Computed values

Formula, Symmetry, System, Functional, Result
Ga6PAs2Sb3, P1, "Si substituting for Sb (site 3 of 3), 1 in 6", PET-MAD-S 1.6 (machine-learned potential), substitution energy E_sub 0.50 eV
CaPt3B, P-31m, "neutral Ar interstitial, 30-atom cell", r2SCAN+SOC, DOS near EF (about ±0.4 eV) 0.287 states/eV per atom